Computed values

| Compound | Space group | Case | Method | Remark | ρ<sub>0</sub> [μΩ-cm] | Ratio of residual resistivity ρ<sub>0</sub> to defect content [μΩ cm per % of sites] |
|---|---|---|---|---|---|---|
| NiSi<sub>2</sub> | Fm-3m, No. 225 | random distribution of Ni on the Si sublattice, 2.9 per 100 lattice sites, or 4% of the Si sites, atoms at rest, averaged over directions | LDA + Kubo-Greenwood on PBEsol geometries | not checked against measurements | 34.1 | 12 |
| CuAl2 | I4/mcm | randomly placed interstitial O atoms, 11.9 per 100 lattice sites, atoms at rest, averaged over directions | LDA + Kubo-Greenwood on PBEsol geometries | not checked against measurements; a cell changed shape, which a film might not allow | 58.5 | 4.9 |